First-principles data

Q: What does r2SCAN meta-GGA give for Y2CuAl8 in P4/mmm, No. 123?
A: The mean Bader basin volume (Y) is 15.5 Å³, the mean Bader basin volume (Cu) is 24.8 Å³ and the mean Bader basin volume (Al) is 18.1 Å³.